otherwise H-terminated diamond (110) surface, reaction PH3(g) → PH2* + H* (dissociative adsorption) at two bonded surface atoms (bare C and bare C), 1.07 nm² cell; r²SCAN+rVV10; r(P-C), bond formed, in the product geometry: 1.94 angstrom; r(H-C), bond formed, in the product geometry: 1.09 angstrom